DFT results

When K3NaOs2O9 (space group P6_3/mmc, No. 194) is calculated with r²SCAN, the imaginary part of the interband dielectric function at 0.5 eV is 12, the imaginary part of the interband dielectric function at 0.75 eV is 6.1, the imaginary part of the interband dielectric function at 1 eV is 1.6, the imaginary part of the interband dielectric function at 1.25 eV is 0.12, the imaginary part of the interband dielectric function at 1.5 eV is 0.31 and the imaginary part of the interband dielectric function at 2 eV is 0.15.